Calculated properties

crystal, symmetry, system, theory, remark, result
Si3N4/Al0.25Ga0.75N stack with interfaces on the polar Al0.25Ga0.75N faces, -, Ga atom (bonded to 3 N at 1.99 to 2.03 Å and 1 Si at 2.53 Å; 0.0 Å from the defect's centre; 0.5 Å into the Al0.25Ga0.75N from the interface at the metal face (0001) of Al0.25Ga0.75N) at a Ga dangling bond (backed by three N) (charge -1; 0.5 Å into the Al0.25Ga0.75N from the interface at the metal face (0001) of Al0.25Ga0.75N) in a stack, PBEsol ΔSCF on HSE06 geometries, atoms' shifts narrowly missed their lab check; one small model of the interface; the defect has rebonded away from its first site, core-level Ga 2p binding-energy shift (relative to the mean line inside the Al0.25Ga0.75N without the defect) -0.49 eV; initial-state part of the Ga 2p shift (relative to the mean line inside the Al0.25Ga0.75N without the defect) -0.30 eV; final-state (screening) part of the Ga 2p shift (relative to the mean line inside the Al0.25Ga0.75N without the defect) -0.19 eV
"In2O3 (cubic, Ia-3) with 4.17% I occupancy of the O sublattice (1.9×10²¹ cm⁻³)", -, "neutral dopants in a periodic supercell, undoped r2SCAN lattice parameters, without SOC", TASK on r2SCAN geometries, not checked against measurements, number of free electrons per dopant 1
aluminum, Fm-3m, "pair of substitutional titanium (replacing aluminum) and interstitial nitrogen atoms, 108-atom host supercell", RPBE on rescaled r2SCAN geometries, "not checked against measurements; the interaction reaches far, so further shells and periodic images may matter", "binding energy (of the most stable configuration found, positive if they attract) 0.120 eV"
OH-terminated amorphous SiO2 (4.1 OH nm⁻²), -, "band of the Si-O stretch of OH bonded to Si (mixed with the motion of the slab's own bonds; one mode per cell) at the reacting site after the step O-H* + O-Hf(NEtMe)3* → (O)2Hf(NEtMe)2* + HNEtMe (earlier: Hf(NEtMe)4 binds at O-H and loses NEtMe as HNEtMe), 1.5 nm² per periodic cell", DFT-PBEsol, "not checked against measurements; one small patch, and a learned potential made the glass; the product may have lower forms; less sure, as it couples to atoms that were held", "infrared intensity (per cell, field normal to the surface) 8.1 km/mol"
"bare tetragonal SrTiO3(001), TiO2-ended", -, "ordered monolayer of C6H6O (R-OH → RO* + H*, R = phenyl, H* on a surface anion), coverage 2.2 molecules nm⁻², 2 per surface cell", rev-vdW-DF2, not checked against measurements, "reaction energy per molecule (from the uncoated surface and the gas, negative if favourable) -1.86 eV; reaction energy per area (from the uncoated surface and the gas, negative if favourable) -4.1 eV/nm²"
the reaction 5 TaF5(g) + 10.16 SiHCl3(g) + 11.97 H2(g) → Ta5Si3(s) + 60/17 SiF4(g) + 3.627 SiHF3(g) + 518/17 HCl(g), -, -, RPBE//rev-vdW-DF2, "this method missed its lab check, putting depositions too far uphill", electronic reaction energy 14.07 eV; reaction free energy with each gas at 1 bar (200 °C) 7.70 eV; reaction free energy with each gas at 1 bar (300 °C) 6.35 eV; reaction free energy with each gas at 1 bar (400 °C) 5.02 eV
"fluorinated α-Al2O3(1-102), with 8.2 terminal F and 8.2 bridging F per nm²", -, "etch step *AlF3 + *O + HF(g) + HF(g) → *AlF3-F + *O-H + HF(g), where F is shared with Al (HF splitting its H-F bond over AlF3 and O, with a second HF as the proton's relay), 1.22 nm² cell", RPBE//r2SCAN+rVV10, "not checked against measurements; the surface is metastable, as it has a lower form", reaction energy (from the separated reactants to the separated products) -0.78 eV
pristine Ag(111) surface, -, "reaction H2O → OH* + H* (dissociative adsorption), in-plane supercell area 1.15 nm²", r2SCAN+rVV10, -, zero-point correction to the activation barrier (from the adsorbed state) -0.23 eV; zero-point correction to the transition-state energy (relative to the separated reactants) -0.18 eV; zero-point correction to the adsorption energy before reaction 0.05 eV; zero-point correction to the reaction energy (from the separated reactants to the product) -0.13 eV
otherwise clean GaP(110) surface, -, "reaction H2(g) + CH3* → H* + CH4(g) (exchange with a surface group; the molecule's H atom bonds to the surface group's C atom, and the rest of the molecule stays on the surface) at a surface Ga atom, adsorbate on an adjacent P: H, cell area: 1.25 nm²", RPBE//r2SCAN+rVV10, not checked against measurements; a state may be no true minimum, "activation barrier (from the adsorbed state) 1.43 eV; overall barrier (largest rise from any state to a later one, desorption included) 1.49 eV"
wurtzite aluminum nitride, -, "complex formed by a Be substitutional on Al and a C substitutional on N, charge +1, spin 1/2, about Cs symmetry, nucleus: Al with 3 N at 1.85 to 1.91 Å and 1 C at 2.23 Å, 2.23 Å from the atom with the most spin, mean of 2 alike", DFT-HSE06, this charge is never the stable one; the isotropic part lacks core polarization, principal ²⁷Al hyperfine value (smallest in size) 44.9 MHz; principal ²⁷Al hyperfine value (middle in size) 45.6 MHz; principal ²⁷Al hyperfine value (largest in size) 76.1 MHz
acetylacetone (enol) adsorbed on bare anatase TiO2(001), -, "molecular adsorption, coverage 0.78 nm⁻²", r2SCAN+rVV10, "the real surface's reconstruction is left out; the surface is metastable, as it has a lower form; at best metastable, as a reacted form is lower in r2SCAN+rVV10; a bond of the surface opens", adsorption energy (negative if bound) -2.36 eV
SiH3CH3* → SiH2CH3* + H* step on CsCl-type RuSi(110) with Ru/Si termination and a tmm precoverage of 2.1 nm⁻², -, "0.97 nm² cell, tmm: trimethylenemethane", r2SCAN+rVV10//rev-vdW-DF2, the same calculation in rev-vdW-DF2 missed its lab check on clean surfaces' barriers; it may split as it lands, activation barrier from the adsorbed reactant 0.53 eV
hexagonal gallium nitride, -, "complex formed by a F substitutional on N and a F substitutional on N, charge +1, spin 1/2, about C1 symmetry, nucleus: F with 2 Ga at 1.94 to 2.02 Å and 1 F at 2.22 Å, part of the defect, 4.18 Å from the atom with the most spin", DFT-HSE06, this charge is never the stable one, net spin on the atom (in its Voronoi cell) 0.001 electrons
rearranged form of amorphous Si3N4 with F and NH, -, "one impact of a neutral 5 eV O atom, incident along the normal, on a line that passes 1.77 Å from H 0.7 Å above the top and 1.30 Å from N at the top, slab at 0 K", RPBE on r2SCAN geometries, "not checked against measurements; one trajectory, not a mean; a learned potential made the glass", "lasting energy change (of the relaxed slab holding the O and whatever left it, at rest, over the untouched slab and the free projectile) -1.23 eV"
beta-gallium(III) oxide, -, "complex formed by a Mg substitutional on Ga and a native Ga interstitial, most favourable atomic arrangement for each defect charge", DFT-HSE06, not checked against measurements, transition level above valence band (+2/0) 4.16 eV; pressure coefficient of the transition level's height above the valence band (+2/0) 39 meV/GPa; pressure coefficient of the transition level's depth below the conduction band (+2/0) 8 meV/GPa
monoclinic hafnia, P21/c, "complex formed by a Si substitutional on Hf and a W substitutional on Hf, total spin moment of 2 μB in the -2 charge state and 1 μB in the -3 charge state, with a metastable structure in the -2 charge state", DD-r2SCAN, the pair isn't bound at some charges; such values missed their lab check, "relaxation energy (charge -2, from the geometry of charge -3) 0.86 eV; Huang Rhys factor (charge -2, from the geometry of charge -3) 18; effective phonon energy (charge -2, along the -2/-3 configuration coordinate) 40 meV; relaxation energy (charge -3, from the geometry of charge -2) 0.76 eV; Huang Rhys factor (charge -3, from the geometry of charge -2) 17; effective phonon energy (charge -3, along the -2/-3 configuration coordinate) 37 meV"